Computed values

## unpassivated (010)-oriented NiSi (Pnma axes, with b the smallest lattice constant), reaction BuSH → SBu* + H* (by S-H scission; BuSH = butanethiol), 1.13 nm² cell, gas at 10 Pa
transition-state theory on r2SCAN+rVV10 results
remark: this method missed its lab check on sticking probabilities; the slab has a lower form
log₁₀ of the Arrhenius prefactor for the surface reaction starting from the adsorbed state, in s⁻¹, at 250 °C: 12.7
log10[k(250 °C)/s⁻¹] for the adsorbed precursor state reacting: 12.8
log10 of the rate constant of the reverse reaction in s⁻¹ at 250 °C: 2.0
decadic logarithm of the reaction probability per incident molecule at 250 °C: 0.0